| crystal | space group | theory | lowest q = 0 optical phonon frequency ν_opt (minus sign if imaginary) [1/cm] |
|---|---|---|---|
| Cu2HgZrS2Te2 | C2 | PET-OMat-S (machine-learned potential) | 36.34 |